| Crystal | Symmetry | Case | Functional | Density of states within about 0.2 eV of the Fermi energy [states/eV per atom] |
|---|---|---|---|---|
| TiMoSi | Pnma | (001) surface, 4.0 Å film | r2SCAN+D3(BJ)-ATM | 0.817 |
| Ru1 Sb2 Y6(10-10) slab | #189 | 21.1 Å thin film | r2SCAN meta-GGA | 0.902 |